Computed values

Q: What does rev-vdW-DF2 give for ZrSn2S4Se2 (Cm) (remark: doubtful: the gap is so narrow that the bands may be inverted)?
A: The direction-averaged hole mass m_h (harmonic mean) is 0.434 m_e.